Task: estimate the GGA-PBEsol result for Hf4ZnGaC2 [P-6m2].
Answer: softest optical mode frequency at q = 0 (negative if unstable) 44.86 1/cm, basal-plane ρe-ph at 300 K 28.67 μΩ cm, e-ph resistivity at 300 K (I ∥ c) 196.0 μΩ cm, electron-phonon coupling parameter 0.707 and conduction-electron mean free path at 300 K 4.762 nm

Task: estimate the GGA-PBEsol result for NaBO2 [Cmc2_1, #36] (uniaxial strain ε = -3% along [010]).
Answer: softest optical mode frequency at q = 0 (negative if unstable) 54.69 1/cm

Q: What does GGA-PBEsol give for K2GeF2Cl4 [I4/mmm]?
A: The softest optical mode frequency at q = 0 (negative if unstable) is -46.98 1/cm, the ε∞ (isotropic average) is 2.618, the isotropically averaged refractive index n(λ → ∞) is 1.618 and the linear birefringence (e-ray index minus o-ray index) is -0.118.

Task: estimate the HSE result for Sr2TiAlO6 [Fm-3m, #225].
Answer: softest optical mode frequency at q = 0 (negative if unstable) 150.7 1/cm

Task: estimate the r2SCAN+D3(BJ) result for NaH4WNS4 [I-4].
Answer: softest optical mode frequency at q = 0 (negative if unstable) -95.05 1/cm

Q: What does GGA-PBEsol give for Al3N2Sb [I-4m2]?
A: The softest optical mode frequency at q = 0 (negative if unstable) is -75.29 1/cm.

Q: What does EAM (force field) give for Ta3W5 [Cmmm]?
A: The softest optical mode frequency at q = 0 (negative if unstable) is 100.9 1/cm.

Task: estimate the PET-MAD-S 1.6 (machine-learned potential) result for InGa3PSb3 [P3m1, #156].
Answer: softest optical mode frequency at q = 0 (negative if unstable) 31.44 1/cm

Q: What does GGA-PBEsol give for ScPO4 [Cmmm, #65]?
A: The softest optical mode frequency at q = 0 (negative if unstable) is 124.8 1/cm.

Task: estimate the PET-MAD-S 1.6+D3(BJ) (machine-learned potential) result for Mg2Cd4ZnTe7 [R3m, #160].
Answer: softest optical mode frequency at q = 0 (negative if unstable) 16.46 1/cm, average κL at 300 K 4.080 W/mK, κL (⊥ c, 300 K) 4.296 W/mK, c-axis κ_lat at 300 K 3.648 W/mK and average κL at 300 K (isotopically pure) 4.164 W/mK

Q: What does PET-OMat-S+D3(BJ) (machine-learned potential) give for SbNS2Cl6 [Immm, #71] (at 0.5 gigapascals)?
A: The softest optical mode frequency at q = 0 (negative if unstable) is -44.01 1/cm.

Task: estimate the GGA-PBEsol result for PtRu3 [Pm-3m, #221].
Answer: softest optical mode frequency at q = 0 (negative if unstable) 135.7 1/cm